[r2SCAN meta-GGA] Ba₅Pd₂AlO₁₁ in Pnma: number of 2p electrons per oxygen atom in filled states = 5.2, barycentre of the filled part of the O 2p band referenced to the Fermi energy = -2.08 eV
[r2SCAN meta-GGA] La6Pd6P17 in I-43m: number of 3p electrons per phosphorus atom in filled states = 3.5, barycentre of the filled part of the P 3p band referenced to the Fermi energy = -4.10 eV